Computed values

[harmonic transition-state theory on r2SCAN+rVV10//rev-vdW-DF2] CH2NCH2* → CH2N* + CH2* on N/Ti-terminated TiN(100) (remark: the same calculation in rev-vdW-DF2 missed its lab check on barriers): log10 of the forward rate constant in s⁻¹ at 200 °C = -5.0, log10 of the forward rate constant in s⁻¹ at 300 °C = -1.6, log10 of the forward rate constant in s⁻¹ at 400 °C = 0.8, log₁₀(k_−1/s⁻¹), reverse step, per site with θ = 1 for each reacting adsorbate, T = 300 °C = 5.8
[PBEsol + Landauer transport] the Σ3 (55-1)/(117)[1-10] asymmetric tilt grain boundary in fcc Ag (remark: the same calculation in r2SCAN missed its lab check; a lower structure may exist): specific resistance = 0.113 fΩ m², mean electron reflectance with the (55-1) grain as the incident side = 11.0 %, mean electron reflectance with the (117) grain as the incident side = 7.20 %, area-normalized Landauer conductance = 0.8006 ×10¹⁵ S/m²
[r2SCAN+rVV10//rev-vdW-DF2] loss of one H atom from adsorbed SiHF2 to the surface, forming SiF2* and H*, on Si-terminated Mo3Si(110) (remark: not checked against measurements): surface reaction energy ΔE, each adsorbate in its own cell = 0.35 eV
[rev-vdW-DF2] dissociation step SiOC(CF3)(CHC(CF3)(O))(a) → hfac(a) + Si(a) at the (211) face of Ir, hfac: hexafluoroacetylacetonate (remark: this method missed its lab check): activation energy (Ea) relative to the adsorbed reactant state = 1.22 eV
[RPBE] C54 TiSi2 (Fddd), vacancy of Si (remark: not checked against measurements): lowest principal elastic dipole moment (positive sign: defect expands the lattice) = -1.8 eV, intermediate principal elastic dipole component (sign convention: positive = expansive) = -1.2 eV, largest principal value of the elastic dipole tensor (positive for lattice expansion) = 1.7 eV
[DFT (PBEsol)] alpha-Al2O3 (R-3c), molybdenum substitutional on aluminum, q = +3: radial distance R of the 3 nearest O atoms from Mo = 1.83 Å, Mo–O bond-stretching stiffness for each of the 3 O atoms closest to Mo = 19.6 eV/Å², 4th to 6th shortest Mo–O interatomic distance = 1.98 Å, k_stretch(Mo–O) for the 4th–6th nearest O = 7.4 eV/Å²
[PBEsol on r2SCAN geometries] TiC (Fm-3m), dissolved Co, rich limits set by the pure elements or spontaneous vacancies, ignoring other compounds (remark: the same calculation in r2SCAN missed its lab check; this route is in doubt): Ti-rich equilibrium activation enthalpy of diffusion via V_Ti, with its most stable site as the zero of energy = 9.50 eV, activation energy for C-vacancy-mediated diffusion at equilibrium under Ti-rich conditions, referenced to the most stable site = 2.26 eV, activation energy for Ti-vacancy-mediated diffusion at equilibrium under C-rich conditions, referenced to the most stable site = 8.83 eV, C-rich equilibrium activation enthalpy of diffusion via V_C, with its most stable site as the zero of energy = 4.27 eV
[r2SCAN ΔSCF on r2SCAN+rVV10 geometries] clean Ru(0001), surface Ru atom (bonded to 2 H and 9 Ru; level with the adsorbate-free surface's top heavy atom) beside reacted SiH3(NEt2) (split into C4H10NSi (on Ru) and 3 × H (on Ru)), adsorbed at a surface density of 0.99 × 10¹⁴ per cm² (remark: its lab check passed, but had no case like this; other products may be lower): Ru 3d5/2 core-level binding energy relative to EF (calibrated against one experimental peak) = 279.71 eV, EB(Ru 3d5/2) − EB(substrate Ru 3d5/2) = -0.28 eV, Ru 3d5/2 core-level shift excluding final-state screening, relative to the same line of the substrate = -0.22 eV, core-hole screening contribution to the Ru 3d5/2 BE shift relative to the substrate signal = -0.06 eV
[ωB97M-V/SMD//B3LYP-D4 with no outer waters] the aqueous conversion of [Zn(CH5N)(H2O)5]²⁺ (octahedral, singlet, ligand bound by 1 amine N) to [Zn(CH5N)(H2O)4]²⁺ (trigonal bipyramidal, singlet, ligand bound by 1 amine N), balanced by liquid water; ligand, in any protonation state: methylamine (remark: not checked against measurements): change in standard Gibbs free energy at 25 °C = 3.9 kJ/mol
[r2SCAN meta-GGA] amorphous multicomponent oxide with In, Ga and Zn cations in a mole ratio of 1:2:1, O atom (bonded to 2 Ga and 1 Zn at 1.84 to 1.94 Å) (the lower in coupling of 2 such), defect-free quenched configuration #4 (remark: such values missed their lab check; a learned potential made the glass): ¹⁷O QCC (C_Q) = 3.16 MHz, quadrupolar asymmetry = 0.52
[optB86b-vdW on r2SCAN geometries] W2C (P-31m), diffusion of interstitial aluminum (remark: not checked against measurements): migration energy in the (001) plane = 1.05 eV, barrier to long-range 3D migration = 2.31 eV, E_sol of Al at the highest saddle point (μ_Al = E_bulk) = 5.50 eV
[r2SCAN ΔSCF on r2SCAN+rVV10 geometries] gaseous triethoxyborane (B(OEt)3), C atom (bonded to 3 H and C; one of 3 alike), isolated molecule: C 1s binding energy (referenced to the vacuum level, calibrated to one measured line) = 290.51 eV, C 1s binding energy shift relative to C bonded to 4 H in gas-phase CH4 = -0.33 eV, initial-state contribution to the C 1s core-level shift relative to C bonded to 4 H in gas-phase CH4 = 0.22 eV, screening contribution to the C 1s binding energy shift with respect to C bound to 4 H atoms in gaseous CH4 = -0.55 eV